Calculated properties

Compound, Case, Theory, Remark, Shortest bond length between an Ta atom of the adsorbate and an W atom of the surface [Å], Shortest bond length between an C atom of the adsorbate and an W atom of the surface [Å], Shortest bond length between an N atom of the adsorbate and an W atom of the surface [Å], Shortest bond length between an H atom of the adsorbate and an W atom of the surface [Å], Largest-magnitude change in Ta-N bond length on adsorption (signed) [Å], Largest-magnitude change in C-H bond length on adsorption (signed) [Å]
Ta(NMe2)5 adsorbed on bare W(110), "adsorbed as the whole molecule, 0.88 per square nanometre", r²SCAN+rVV10, "partly dissociated, with a bond stretched by over 18%; at best metastable, as a reacted form is lower in r2SCAN+rVV10", 2.93, 2.63, 2.19, 2.07, 0.499, 0.036